Simulation summary

[PBEsol+DMFT] MnFe2Ni (space group P4/mmm), +0.8% biaxial strain in the (001) plane: largest lasting magnetic moment of any d shell in the paramagnetic regime = 1.131 μB, largest unscreened (instantaneous) d-shell local moment = 2.190 μB, QP mass enhancement = 2.367
[rMS-RPBEl] Pb2CdZnSe4 (space group #6), at 1 GPa: calculated electronic band gap = 1.32 eV
[BEEF-vdW] Mg3RuPd2InGe2 (space group Amm2): DOS within ~0.2 eV of EF = 0.460 states/eV per atom
[DFT-HSE06] barium magnesium tantalate (Ba3MgTa2O9) (space group #164) (remark: doubtful): hole conductivity effective mass (directional harmonic mean) = 1.247 mₑ